Calculated properties

Calculations on tetragonal EuPtAs (#109) with r²SCAN yield a bulk modulus of 97 GPa.
With r²SCAN, we obtain for hexagonal Hf₆ZnAs₂ (#189) a bulk modulus of 138 GPa.
With r²SCAN+rVV10, we obtain for triclinic C₈H₉Cl₂NO₄ (#2) a bulk modulus of 15 GPa.
With r²SCAN+rVV10, we obtain for monoclinic Al₂Si₂O₅(OH)₄ (#9) a bulk modulus of 50 GPa. When Al2Si2O5(OH)4 (kaolinite, P1) is measured, the bulk modulus is 47.9 GPa.
With r²SCAN+rVV10, we obtain for triclinic C₁₄H₁₄N₁₂O₆Zn (#2) a bulk modulus of 19 GPa.
Calculations on monoclinic RbGdW₂O₈ (#15) with r²SCAN yield a bulk modulus of 100 GPa.
With r²SCAN, we obtain for monoclinic GdMoO₅ (#14) a bulk modulus of 72 GPa.
Calculations on monoclinic CaMn₅Cl₁₂ (#12) with r²SCAN+U+rVV10 yield a bulk modulus of 23 GPa.
With r²SCAN, we obtain for triclinic YCuW₂O₈ (#2) a bulk modulus of 98 GPa.
Calculations on monoclinic RhSbP (#14) with r²SCAN yield a bulk modulus of 143 GPa.
With r²SCAN, we obtain for tetragonal LaMg₂In₂ (#139) a bulk modulus of 51 GPa.
With r²SCAN, we obtain for monoclinic Sr₃CuRhO₆ (#15) a bulk modulus of 109 GPa.
With r²SCAN, we obtain for TiNiCuZn (F-43m) a bulk modulus of 162 GPa.
With r²SCAN, we obtain for Ca2CuIrO6 (C2/m) a bulk modulus of 110 GPa.
Calculations on triclinic Na₄PuO₄(OH)₃·2H₂O (#2) with r²SCAN yield a bulk modulus of 36 GPa.
Calculations on tetragonal TlSb₄F₁₃ (#82) with r²SCAN yield a bulk modulus of 22 GPa.